Simulation summary

Q: What does r2SCAN give for ScMgCu (P-62m, hexagonal)?
A: The shear modulus G is 25.3 GPa, the modulus of elasticity is 68.0 GPa, the Poisson's coefficient ν is 0.34, the density ρ is 3.95 g/cm³, the bulk modulus is 72.8 GPa and the universal anisotropy is 2.4.

Q: What does r2SCAN give for Zn3MoN4 (Pmn21)?
A: The shear modulus G is 64.2 GPa, the modulus of elasticity is 170 GPa, the Poisson's coefficient ν is 0.32, the density ρ is 5.97 g/cm³, the bulk modulus is 160 GPa and the universal anisotropy is 0.09.

Task: estimate the r2SCAN result for Pd7Te (Fm-3m, cubic).
Answer: shear modulus G 26.3 GPa, modulus of elasticity 74.9 GPa, Poisson's coefficient ν 0.43, density ρ 11.6 g/cm³, bulk modulus 168 GPa and universal anisotropy 3.8

Q: What does r2SCAN give for HfTiC (C2/m, monoclinic)?
A: The shear modulus G is 66.0 GPa, the modulus of elasticity is 171 GPa, the Poisson's coefficient ν is 0.29, the density ρ is 8.82 g/cm³, the bulk modulus is 136 GPa and the universal anisotropy is 3.3.

Q: What does r2SCAN give for La4Ir2Zn (Cm, monoclinic)?
A: The shear modulus G is 12.6 GPa, the modulus of elasticity is 34.7 GPa, the Poisson's coefficient ν is 0.38, the density ρ is 8.28 g/cm³, the bulk modulus is 47.1 GPa and the universal anisotropy is 1.5.

Task: estimate the r2SCAN result for SrMg2In2 (I4/mmm, tetragonal).
Answer: shear modulus G 16.2 GPa, modulus of elasticity 42.6 GPa, Poisson's coefficient ν 0.32, density ρ 4.32 g/cm³, bulk modulus 38.3 GPa and universal anisotropy 2.1

Q: What does r2SCAN give for ScMgAu4Zn2 (R-3m, rhombohedral)?
A: The shear modulus G is 23.6 GPa, the modulus of elasticity is 66.4 GPa, the Poisson's coefficient ν is 0.40, the density ρ is 12.1 g/cm³, the bulk modulus is 115 GPa and the universal anisotropy is 3.4.

Q: What does r²SCAN+U give for Mn6O5F7 (P1, triclinic)?
A: The shear modulus G is 42.6 GPa, the modulus of elasticity is 110 GPa, the Poisson's coefficient ν is 0.29, the density ρ is 4.35 g/cm³, the bulk modulus is 61.8 GPa and the universal anisotropy is 3.5.

Q: What does r²SCAN+rVV10 give for Cu2HgSnTe2Se2 (Fmm2, orthorhombic)?
A: The shear modulus G is 19.8 GPa, the modulus of elasticity is 53.2 GPa, the Poisson's coefficient ν is 0.34, the density ρ is 6.61 g/cm³, the bulk modulus is 56.4 GPa and the universal anisotropy is 0.87.

Q: What does r²SCAN+U give for lithium vanadium oxyphosphate (LiVO(PO4)) (P-1, triclinic)?
A: The shear modulus G is 52.3 GPa, the modulus of elasticity is 132 GPa, the Poisson's coefficient ν is 0.26, the density ρ is 3.31 g/cm³, the bulk modulus is 87.3 GPa and the universal anisotropy is 0.96.

Task: estimate the r²SCAN+rVV10 result for Ag2Ga2TeSe3 (C2, monoclinic).
Answer: shear modulus G 15.6 GPa, modulus of elasticity 42.9 GPa, Poisson's coefficient ν 0.37, density ρ 5.79 g/cm³, bulk modulus 55.7 GPa and universal anisotropy 0.75

Task: estimate the r2SCAN result for Ca3Cu2Ge4 (C2/m, monoclinic).
Answer: shear modulus G 41.3 GPa, modulus of elasticity 102 GPa, Poisson's coefficient ν 0.24, density ρ 4.91 g/cm³, bulk modulus 65.1 GPa and universal anisotropy 0.43

Q: What does r²SCAN+rVV10 give for strontium nitride iodide (Sr2NI) (R-3m, rhombohedral)?
A: The shear modulus G is 29.9 GPa, the modulus of elasticity is 74.4 GPa, the Poisson's coefficient ν is 0.24, the density ρ is 4.94 g/cm³, the bulk modulus is 48.4 GPa and the universal anisotropy is 0.24.

Q: What does r2SCAN give for Y2Cu2In (P4/mbm, tetragonal)?
A: The shear modulus G is 32.9 GPa, the modulus of elasticity is 86.5 GPa, the Poisson's coefficient ν is 0.31, the density ρ is 6.61 g/cm³, the bulk modulus is 77.5 GPa and the universal anisotropy is 0.33.

Task: estimate the r2SCAN result for Y3Pd2AgIn3 (P-62m, hexagonal).
Answer: shear modulus G 38.0 GPa, modulus of elasticity 99.7 GPa, Poisson's coefficient ν 0.31, density ρ 7.76 g/cm³, bulk modulus 88.1 GPa and universal anisotropy 0.99

Q: What does r²SCAN+rVV10 give for cubic ruthenium(VIII) oxide?
A: The shear modulus G is 12.1 GPa, the modulus of elasticity is 29.4 GPa, the Poisson's coefficient ν is 0.21, the density ρ is 3.82 g/cm³, the bulk modulus is 17.0 GPa and the universal anisotropy is 0.02.
Experimentally, RuO4 (orthorhombic) has a density of 3.29 g/cm³ (294 K).

Task: estimate the r2SCAN result for V5Mn4Rh (P4/mmm, tetragonal).
Answer: shear modulus G 80.4 GPa, modulus of elasticity 194 GPa, Poisson's coefficient ν 0.20, density ρ 7.15 g/cm³, bulk modulus 109 GPa and universal anisotropy 0.15

Task: estimate the r2SCAN result for B33 ZrNi (Cmcm, orthorhombic).
Answer: shear modulus G 38.9 GPa, modulus of elasticity 107 GPa, Poisson's coefficient ν 0.38, density ρ 7.52 g/cm³, bulk modulus 147 GPa and universal anisotropy 4.9

Q: What does r2SCAN give for Y4Pd3Cu (Pmm2, orthorhombic)?
A: The shear modulus G is 26.4 GPa, the modulus of elasticity is 71.8 GPa, the Poisson's coefficient ν is 0.36, the density ρ is 6.91 g/cm³, the bulk modulus is 83.3 GPa and the universal anisotropy is 0.33.

Q: What does r2SCAN give for CaCoGa3 (C2/m, monoclinic)?
A: The shear modulus G is 44.2 GPa, the modulus of elasticity is 112 GPa, the Poisson's coefficient ν is 0.27, the density ρ is 5.83 g/cm³, the bulk modulus is 80.4 GPa and the universal anisotropy is 0.18.

Q: What does r²SCAN+rVV10 give for CrTiTe4 (P2/m, monoclinic)?
A: The shear modulus G is 12.4 GPa, the modulus of elasticity is 32.7 GPa, the Poisson's coefficient ν is 0.32, the density ρ is 6.16 g/cm³, the bulk modulus is 28.9 GPa and the universal anisotropy is 1.6.

Q: What does r2SCAN give for HfPtGe (Pnma, orthorhombic)?
A: The shear modulus G is 87.1 GPa, the modulus of elasticity is 227 GPa, the Poisson's coefficient ν is 0.30, the density ρ is 14.7 g/cm³, the bulk modulus is 190 GPa and the universal anisotropy is 0.12.

Task: estimate the r²SCAN+U result for Sr2TiNbO6 (P4/mmm, tetragonal).
Answer: shear modulus G 107 GPa, modulus of elasticity 269 GPa, Poisson's coefficient ν 0.26, density ρ 5.43 g/cm³, bulk modulus 187 GPa and universal anisotropy 0.15

Task: estimate the r2SCAN result for Hf3Mn4P4 (Immm, orthorhombic).
Answer: shear modulus G 94.4 GPa, modulus of elasticity 230 GPa, Poisson's coefficient ν 0.22, density ρ 9.34 g/cm³, bulk modulus 134 GPa and universal anisotropy 0.26